DFT results

formula, case, theory, remark, ¹⁷O C_Q [MHz]
amorphous In-Zn oxide (In:Zn = 2:1), "O atom (bonded to 3 In and 1 Zn at 2.04 to 2.21 Å), defect-free, quenched sample 5", HSE06 on r2SCAN geometries, such values missed their lab check; a learned potential made the glass, 1.34